First-principles data

Task: estimate the r²SCAN+D3(BJ) result for PdV2Te6 (palladium vanadium telluride) [C2/m, No. 12].
Answer: average DOS within approximately ±0.2 eV of the Fermi level 0.637 states/eV per atom

Q: What does r²SCAN give for Cu4Zn3 intermetallic [Immm, No. 71] (at 5 gigapascals)?
A: The a-axis length is 2.622 angstrom, the lattice parameter b is 3.476 angstrom, the c-axis lattice parameter is 18.27 angstrom, the mass density is 8.985 g cm⁻³, the mean distance to the closest neighbouring atom is 2.528 angstrom and the distance from zinc to the closest atom in its first coordination shell is 2.517 angstrom.

Task: estimate the r²SCAN+D3(BJ) result for InNbS3 (indium niobium sulfide) [P21/m, No. 11] ((100)-plane biaxial strain: -1%).
Answer: longest Nb bond length in the first coordination shell 2.628 angstrom and perpendicular strain ε_⊥ along the (100) normal 0.628 %

Task: estimate the PET-OMat-S (machine-learned potential) result for BeCd3S4 (beryllium cadmium sulfide) [I-42m, No. 121].
Answer: heat of formation -0.72 eV per atom